Simulation summary

r2SCAN+rVV10 gives the reaction Sb(CH3)3(g) → Sb(CH3)2* + CH3* (dissociative adsorption) at neighbouring atoms of two dimers in one row (bare Si and bare Si) on Si(001)-(2×1) with all other surface sites capped by H (surface cell area 2.36 nm²) (remark: this method missed its lab check on barriers) an energy barrier measured from the adsorbed state of 1.33 eV, an ETS − E(separated reactants) of -0.08 eV and a reverse barrier of 2.93 eV.
ωB97M-V//r2SCAN+rVV10 with a CCSD(T) cluster correction predicts that the etch step (*N)2(*NH)SiF + HF(g) + NH3(g) → (*N)2SiF2···*NH2 + NH3(g) (HF adding across the Si-N back bond (to *NH), with NH3 as the proton's relay) on β-Si3N4(0001) with 6.0 OH and 6.0 NH per nm² (1.50 nm² cell) (remark: r2SCAN+rVV10 missed its lab check on barriers; a lower path may exist; the surface is metastable, as it has a lower form) has an energy barrier from the adsorbed state of 1.73 eV, an ETS − E_separated reactants of 0.49 eV, a reverse activation energy from the adsorbed products of 0.87 eV and an overall barrier including desorption (largest rise from any state to a later one) of 1.73 eV.
rev-vdW-DF2 on r2SCAN+rVV10 geometries gives the reaction Si-O + NH3 → Si-NH2 + H-O of one molecule with one Si-O bond in Zn₂SiO₄ glass (at one 1.6 Å bond chosen for a low-energy saddle point, where the Si under attack has 4 O neighbours and the leaving O has 1 Si and 1 Zn, its other bond lying at 109° to this one) (remark: barely checked against measurements; a learned potential made the glass; other bonds change too; probably about 0.2 eV too low, to judge by coupled cluster on molecules; the search is unsure in glasses with a metal; includes the molecule's move from another atom, where it may react more easily; leaves out any barrier to the bond's final parting) an E_act with respect to the molecule's most favorable state next to the bond of 1.06 eV.
HSE06-D3(BJ)//r2SCAN+rVV10 with a ωB97M-V cluster correction gives the etch step (*Ge)GeBr3 → *GeBr + GeBr2(g) (GeBr2 leaving) on Ge(111), with one H on each top Ge atom (1.25 nm² cell) (remark: r2SCAN+rVV10 missed its lab check on barriers) an energy barrier of 1.15 eV and an overall energy barrier (largest increase from any state to a subsequent one, including desorption) of 1.15 eV.
ωB97M-V//r2SCAN+rVV10 predicts that the ligand transfer F* + SiCl4 → Cl* + SiFCl3, which hands Cl to a top Sc atom (originally bonded to 5 F) on ScF₃(100) (5-fold-coordinated site) (surface unit cell of 1.62 nm²) (remark: r2SCAN+rVV10 missed its lab check on barriers) has an energy barrier from the adsorbed state of 0.26 eV, an ETS − E_separated reactants of -0.40 eV and a reverse activation energy from the adsorbed products of 0.48 eV.
HSE06-D3(BJ)//r2SCAN+rVV10 with a ωB97M-V cluster correction predicts that the reaction O-SnMe3* + NH3 → O-SnMe2(NH2)* + CH4 (co-reactant's ligand exchange; following O-H* + SnMe4 → O-SnMe3* + CH4; the grafted Sn is bonded to one O of the surface) on (101)-oriented alpha-cristobalite SiO₂ with a silanol number of 4.9 OH/nm2 (all single silanols) (1.63 nm² surface cell) (remark: r2SCAN+rVV10 missed its lab check on barriers; a higher saddle may lie on the way) has a reaction barrier with respect to the adsorbed initial state of 1.78 eV, a barrier height measured from the separated reactants of 1.18 eV and an Eb,rev (largest rise from a minimum to a transition state) of 1.82 eV.
ωB97M-V//r2SCAN+rVV10 gives the ligand transfer F* + TiCl4 → Cl* + TiFCl3, which hands Cl to a top Sn atom (originally bonded to 6 F; already with 2 Cl in place of as many F) on SnF4(001) (1.65 nm² cell) (remark: r2SCAN+rVV10 missed its lab check on barriers; a higher saddle may lie on the way; a lower path may exist) an energy barrier from the adsorbed state of 0.93 eV, an ETS − E_separated reactants of 0.50 eV, a reverse activation energy from the adsorbed products of 0.58 eV and an overall barrier including desorption (largest rise from any state to a later one) of 0.93 eV.
rev-vdW-DF2//r2SCAN+rVV10 predicts that the etch step (*As)2(*AsF)InF → the surface without it + InF(g) (InF leaving; once the site has reacted with 1 F2) on (110)-oriented InAs with a clean surface (surface unit cell of 1.57 nm²) (remark: not checked against measurements; a higher saddle may lie on the way; a spin crossing wasn't calculated; it's only for a move to another site; its electronic state is in doubt; the saddle may be that of another motion) has an activation barrier of 1.33 eV and a reverse activation energy from the adsorbed products of 1.03 eV.
RPBE//r2SCAN+rVV10 predicts that the etch step *Zn + *SH + HI(g) → *Zn-I + H2S(g) (HI turning SH into H2S) on cubic (zinc-blende) ZnS(110) with one H₂S per top Zn, 1/3 dissociated as SH + H (surface unit cell of 1.22 nm²) (remark: not checked against measurements; a higher saddle may lie on the way; no saddle was found) has a barrier height measured from the initial state of the reaction path of 0.40 eV.
RPBE//r2SCAN+rVV10 gives the reaction Sn(NMe2)4 → Sn(NMe2)3* + NMe2* (dissociative adsorption) on bare HfO₂(1̄11) in the monoclinic phase (surface cell area 1.31 nm²) (remark: r2SCAN+rVV10 missed its lab check on barriers; a higher saddle may lie on the way; a lower path may exist; crowded by its periodic images; the saddle covers only a later part of the step) an energy barrier measured from the adsorbed state of 0.66 eV, an ETS − E(separated reactants) of 0.90 eV and a ΔE‡_overall, largest rise from any state to a subsequent one of 0.90 eV.
HSE06-D3(BJ)//r2SCAN+rVV10 predicts that the ligand transfer F* + HCOOH → HCOO* + HF, which hands HCOO to a top Zr atom (originally bonded to 6 F) on β-ZrF₄(100) surface (surface unit cell of 1.54 nm²) (remark: r2SCAN+rVV10 missed its lab check on barriers; the saddle may be that of another motion) has an energy barrier from the adsorbed state of 1.33 eV, an ETS − E_separated reactants of -0.11 eV and a reverse activation energy from the adsorbed products of 0.05 eV.
r2SCAN+rVV10 predicts that the etch step *Ti + *OH + HCl(g) → *Ti-Cl + H2O(g) (HCl turning OH into H2O; once the site has reacted with 1 HCl) on anatase TiO₂(001) without adsorbates (surface unit cell of 1.28 nm²) (remark: not checked against measurements; a higher saddle may lie on the way; a lower path may exist; a spin crossing wasn't calculated; the path doesn't form the gaseous product; the saddle covers only a later part of the step; the surface is metastable, as it has a lower form) has an energy barrier from the adsorbed state of 0.13 eV and an ETS − E_separated reactants of -0.25 eV.
HSE06-D3(BJ)//r2SCAN+rVV10 predicts that the ligand transfer F* + AlCl(CH3)2 → CH3* + AlFCl(CH3), which hands CH3 to a top Al atom (originally bonded to 6 F; already with 2 CH3 in place of as many F) on α-AlF3(01-12) at its sixfold site (1.92 nm² cell) (remark: r2SCAN+rVV10 missed its lab check on barriers; a higher saddle may lie on the way; a lower path may exist; other bonds change too; the barrier may be largely the molecule's release from another site) has an energy barrier from the adsorbed state of 1.23 eV, an ETS − E_separated reactants of -0.81 eV, a barrier for the reverse step, starting from an intermediate of 0.74 eV and an overall barrier including desorption (largest rise from any state to a later one) of 2.76 eV.
rev-vdW-DF2//r2SCAN+rVV10 predicts that the ligand transfer F* + Al(C2H5)3 → C2H5* + AlF(C2H5)2, which hands C2H5 to a top In atom (originally bonded to 3 O and 3 F) on F-terminated bixbyite In₂O₃(111) (3.4 F nm⁻²) (surface unit cell of 1.78 nm²) (remark: r2SCAN+rVV10 missed its lab check on barriers; a higher saddle may lie on the way; a lower path may exist; the barrier may be largely the molecule's release from another site; the reagent may bind far more strongly at the surface's O) has an energy barrier from the adsorbed state of 1.12 eV and an overall barrier including desorption (largest rise from any state to a later one) of 2.04 eV.
r2SCAN+rVV10 gives the reaction O-H* + O-AlH2(NEtMe2)* → (O)2AlH(NEtMe2)* + H2 (later ligand exchange; following O-H* + AlH3(NEtMe2) → O-AlH2(NEtMe2)* + H2; the grafted Al is bonded to one O and one OH of the surface) on hydroxylated α-Al₂O₃(0001) surface bearing 15.3 bridging OH per nm² (1.37 nm² surface cell) (remark: this method missed its lab check on barriers) an activation energy of 0.53 eV.
r2SCAN+rVV10 predicts that the reaction Si-N + HCl → Si-Cl + H-N of one molecule with one Si-N bond in Hf₂Si₂O₅N₂ glass (for one 1.7 Å bond between the attacked Si (bound to 3 O, 1 N) and the leaving N (bound to 2 Si, 2 Hf, at 88°, 121° and 142° to the bond), selected for a low-energy transition state) (remark: barely checked against measurements; a learned potential made the glass; probably about 0.2 eV too low, to judge by coupled cluster on molecules; the search is unsure in glasses with a metal; the highest of 2 saddles; includes the molecule's move from another atom, where it may react more easily; the attacked bond doesn't fully break) has an E_act with respect to the molecule's most favorable state next to the bond of 0.55 eV.
r2SCAN on r2SCAN+rVV10 geometries gives the reaction Hf-O + NH3 → Hf-NH2 + H-O of one molecule with one Hf-O bond in HfAl₂O₅ glass (at the bond giving the lowest saddle point located) (remark: barely checked against measurements; a learned potential made the glass; probably about 0.2 eV too low, to judge by coupled cluster on molecules; the search is unsure in glasses with a metal; the molecule may have easier ways to react; the attacked bond doesn't fully break; a higher saddle may lie on the way) an E_act with respect to the molecule's most favorable state next to the bond of 0.47 eV.
RPBE//r2SCAN+rVV10 gives the reaction NH3(g) + H* → NH2* + H2(g) (exchange with a surface group; the molecule's H atom bonds to the surface group's H atom, and the rest of the molecule stays on the surface) at a surface In atom on otherwise unpassivated InN(101̄0) surface (surface cell area 1.61 nm²) (remark: not checked against measurements; a lower path may exist) an energy barrier measured from the adsorbed state of 1.54 eV, an ETS − E(separated reactants) of 0.60 eV and a reverse activation energy from the adsorbed products of 0.61 eV.
rev-vdW-DF2//r2SCAN+rVV10 gives the ligand transfer F* + SiHCl3 → Cl* + SiHFCl2, which hands Cl to a top Zn atom (originally bonded to 4 F and 1 O) on F-terminated wurtzite ZnO(101̄0) with 11.9 F/nm² (surface unit cell of 1.34 nm²) (remark: r2SCAN+rVV10 missed its lab check on barriers; a higher saddle may lie on the way; the saddle covers only a later part of the step; the surface is metastable, as it has a lower form) an energy barrier from the adsorbed state of 0.68 eV and an ETS − E_separated reactants of 0.30 eV.
RPBE//r2SCAN+rVV10 predicts that the etch step SF6(g) → 3 F (each on 1 Ta) + SF3 (near the surface, with no covalent bond to it), where the SF3 is held as a cation (SF6 breaking its S-F bond) on clean tantalum-terminated θ-TaN(0001) surface (surface unit cell of 0.89 nm²) (remark: not checked against measurements; its electronic state is in doubt; the surface is metastable, as it has a lower form) has an energy barrier from the adsorbed state of 0.21 eV, an ETS − E_separated reactants of 0.37 eV, a reverse barrier of 4.91 eV and a max_(i<j) (Ej − Ei) along the reaction path of 0.37 eV.
r2SCAN+rVV10 gives the reaction Si-O + CH3OH → Si-OCH3 + H-O of one molecule with one Si-O bond in La₂Si₂O₇ glass (at the bond giving the lowest saddle point located) (remark: barely checked against measurements; a learned potential made the glass; probably about 0.2 eV too low, to judge by coupled cluster on molecules; the search is unsure in glasses with a metal; the molecule may have easier ways to react; includes the molecule's move from another atom, where it may react more easily) an E_act with respect to the molecule's most favorable state next to the bond of 1.02 eV.
rev-vdW-DF2 on r2SCAN+rVV10 geometries predicts that the reaction Ge-S + HCl → Ge-Cl + H-S of one molecule with one Ge-S bond in amorphous GeS2 (at the bond with the lowest transition state found) (remark: barely checked against measurements; a learned potential made the glass; probably about 0.2 eV too low, to judge by coupled cluster on molecules; the molecule may have easier ways to react; the attacked bond doesn't fully break) has an E_act with respect to the molecule's most favorable state next to the bond of 0.04 eV.
ωB97M-V//r2SCAN+rVV10 gives the reaction O-TaCl4* + H2O → O-TaCl3(OH)* + HCl (co-reactant's ligand exchange; following O-H* + TaCl5 → O-TaCl4* + HCl; the grafted Ta is bonded to two O of the surface; one surface proton has also moved) on hexagonal La₂O₃(0001) hydroxylated to 10.0 OH/nm² (surface cell area 1.20 nm²) (remark: r2SCAN+rVV10 missed its lab check on barriers; a lower path may exist; the saddle may be that of another motion) an energy barrier measured from the adsorbed state of 0.75 eV, an ETS − E(separated reactants) of -0.02 eV, a reverse barrier (from the adsorbed state) of 0.80 eV and an overall energy barrier including desorption (largest rise from any state to a later one) of 1.09 eV.
RPBE//r2SCAN+rVV10 gives the reaction GaCl3(g) + H* → GaCl2* + HCl(g) (exchange with a surface group; the two bonds swap partners) at a surface Sn atom next to Ge on H-covered Ge(001)-2×1 (2.56 nm² cell) (remark: not checked against measurements) an energy barrier measured from the adsorbed state of 0.76 eV, an ETS − E(separated reactants) of 0.76 eV and a reverse activation energy from the adsorbed products of 0.65 eV.